| Crystal | Space group | System | Method | Remark | Result |
|---|---|---|---|---|---|
| Mg₂Pd₂Ga₃ | C2/m, no. 12 | (001) slab, 12.4 Å thick layer | DFT-PBEsol | doubtful | average DOS within approximately ±0.2 eV of the Fermi level 0.359 states/eV per atom |
| Sb₂SeTe₂ | C2/m, no. 12 | 2D sheet, layer count 1 | DFT (LDA) | doubtful | orientationally averaged effective hole mass (harmonic average) 0.239 m0 |